1. lithium platinate in C2/m: HSE06 hybrid DFT enthalpy of formation -1.38 eV/atom
2. Co3Ga2Ge in Pmma: r2SCAN meta-GGA ρ_calc 9.14 g cm⁻³, energy relative to competing phases 66 meV/atom, energy of cohesion 4.05 eV/atom, total DOS at the Fermi energy 0.34 per eV per atom
3. potassium disilicate in Cmme: r2SCAN meta-GGA modulus of rigidity 20 GPa, modulus of elasticity 53 GPa; vs experiment: K2Si2O5 (amorphous): shear modulus 18 GPa, Young's modulus 48.9 GPa
4. Sr5CuIn2(211) in Ima2: r2SCAN meta-GGA r2SCAN molecular adsorption energy of NH3 -0.77 eV
5. MnNi2CdSb2(110) in I-42d: r2SCAN meta-GGA electron work function 4.48 eV
6. ZnSc4Ga2SnS12 in P21: HSE06 hybrid DFT computed Eg^SOC 2.75 eV
7. CsBeAlTe3 in C2/c: HSE06 hybrid DFT computed energy band gap 2.82 eV
8. Y3Si in Pnma: r2SCAN meta-GGA V/N 28.1 Å3/atom